{"formula": "NbSbO5", "sg": "C2/c, no. 15", "case": "temperature: 300, mass of: Nb, mass: 180.9", "xc": "Boltzmann equation in PET-MAD, on a structure that the potential relaxed and DFT didn't, with Nb's mass set to 180.9", "mean relative phonon linewidth at 300 K (BTE, machine-learning potential, one element's mass changed) [%]": 11.6}